Simulation summary

tetragonal barium iron lead oxide BaFe2PbO6 (P4/mmm), -0.8% biaxial strain in the (001) plane | PBE | volume per atom: 12.1 Å³/atom
wurtzite GaSb (P63mc) | PBEsol | lattice parameter a: 4.306 Å | c-axis lattice parameter: 7.098 Å | mass density: 5.579 g/cm3 | average nearest-neighbor distance: 2.642 Å | shortest bond length from Sb to its first coordination sphere: 2.642 Å | longest Sb–neighbour distance in the first coordination sphere: 2.654 Å; vs lab value: GaSb (zincblende, F-43m): density 5610 kg/m³, or 5.61 g/cm³ (298 K)
monoclinic lead germanide Pb3Ge7 (Cm) | PBE | enthalpy of formation: 0.16 eV/atom
cubic nickel cadmium germanide Ni16Cd6Ge7 (Fm-3m) | PBE | lattice parameter a: 11.62 Å